| compound | symmetry | case | functional | remark | result |
|---|---|---|---|---|---|
| Hf1 Se1 Te1 | P-3m1 | 2D form, 1 layer | DFT-r2SCAN | - | electronic DOS in a window of about ±0.2 eV centered on the Fermi energy 0.131 states/eV per atom |
| L11 NiCu (10-10) | - | 6.4 Å film | DFT-PBEsol | - | work function Φ 4.90 eV |
| wurtzite ZnSe | P6₃mc | substitutional aluminum impurity at the zinc site (Al_Zn), under +2% of biaxial strain in the (0001) plane, 5.56% Al | DFT-PBE | - | lattice constant a 4.131 Å; unit cell dimension c 6.552 Å; ⟨d⟩ from the doped site to its 4 NNs 2.470 Å; per-atom volume change ΔV/V0 -0.114 % |
| Co1 Hf1 Ni1 Si2 | I-4m2 | - | MACE-MPA-0 (machine-learned potential) | - | elastic tensor component C44 97.73 GPa |
| Hf1 Pt1 Se2 Te2 | - | 2D form | DFT-PBEsol | - | lattice constant a 3.772 Å; lattice constant b 6.232 Å; distance between the outermost atomic planes 3.642 Å |
| Ge4 Si5 Sn3 | P3m1 | neutral germanium antisite on the tin site (Ge_Sn) (site 3 of 3), 36-atom cell | DFT (LDA) | - | calculated gap between the highest occupied and lowest unoccupied levels 0.000 eV |
| beta-CuGaO₂ | - | neutral vacant gallium site (Va_Ga), 32-atom cell | DFT-PBEsol | doubtful | cell spin magnetic moment 3 μB |
| Al9 Ta2 Ti1 | C2/m | - | DFT (LDA) | - | electronic DOS in a window of about ±0.4 eV centered on the Fermi energy 0.263 states/eV per atom |
| Cu2 S1 Se1 | P3m1 | - | DFT-PBE | - | E_form -0.14 eV per atom |
| Sn3SSe3Te2 | - | As substituting for Se (site 3 of 3) in a sheet, 11.1% As | DFT-PBEsol | doubtful: the k-mesh, or the interpolation on it, may be too coarse | work function Φ 5.37 eV |
| Al1 Se4 V1 | I-4 | - | DFT-PBEsol | - | lattice constant a 5.460 Å; unit cell dimension c 10.13 Å |
| C3 Nb1 Ta2 | I4/mmm | - | DFT-PBE | - | lattice constant a 3.165 Å; unit cell dimension c 13.47 Å |